Simulation summary

r²SCAN+D3(BJ)-ATM gives Si2HCl5 (No. 14) (at p = 0.5 GPa) a me* of 2.20 mₑ.